Simulation summary

With DFT-r2SCAN, we obtain for a Ga atom (bonded to 5 O at 1.90 to 2.10 Å) in a-InGaZnO$_4$ (cooling rate 270 K/ps) (defect-free, melt-quenched sample 6) (remark: such values missed their lab check; a learned potential made the glass) a quadrupole coupling C_Q of ⁷¹Ga of -15.4 MHz and a field-gradient asymmetry η of 0.62.